Simulation summary

Crystal; Space group; System; Method; Result
Ag4 Cu1 Ir1; I422; -; rev-vdW-DF2; density of states within about 0.2 eV of the Fermi level 0.511 states/eV per atom
Cu1 In1 Sr1; C2/m; on the lattice of SrAgIn; AM05; density of states within about 0.2 eV of the Fermi level 0.571 states/eV per atom
Ni3 Ta1; Pm-3m; -; OFR2; "density of states within about 0.2 eV of the Fermi level 1.946 states/eV per atom; mean Fermi velocity 1.382 10⁵ m/s"
1T-NbTe2; -; +2.25% uniaxial strain along [11-20]; vdW-DF2; "density of states within about 0.2 eV of the Fermi level 0.851 states/eV per atom; mean Fermi velocity 3.209 10⁵ m/s; energy relative to the unstrained cell 3.193 meV/atom; uniaxial stress, positive in tension 1.449 GPa"
HfTiSi; I4/mmm; -; MS0; density of states within about 0.2 eV of the Fermi level 0.845 states/eV per atom
Ge1 La1 Zr1; P4/nmm; -; r2SCAN+SOC; density of states within about 0.2 eV of the Fermi level 1.252 states/eV per atom
C1 Sc6 Sn2; P-3m1; -; r2SCAN-L; density of states within about 0.2 eV of the Fermi level 1.271 states/eV per atom
Pd2SiGe2; Cm; -; BEEF-vdW; density of states within about 0.2 eV of the Fermi level 0.410 states/eV per atom
Cu3 Mg2 Ni1; R-3m; on the lattice of Mg2IrCu3; WC; density of states within about 0.2 eV of the Fermi level 0.333 states/eV per atom
Cu2 In1 Pd2 Sn1; I4mm; -; vdW-DF2; density of states within about 0.2 eV of the Fermi level 0.409 states/eV per atom
C1 Ge2 Sn1; R3m; +2% biaxial strain in the (0001) plane, other dimensions held; DFT-PBEsol; "density of states within about 0.2 eV of the Fermi level 0.074 states/eV per atom; energy relative to the unstrained cell 10.16 meV/atom; mean in-plane stress, positive in tension 4.048 GPa"
Au1 Ni1 Pd4; P4/mmm; -; DFT-HSE06; "density of states within about 0.2 eV of the Fermi level 0.381 states/eV per atom; spin polarisation near the Fermi level -30.09 %; largest spin moment on one atom 1.421 μB"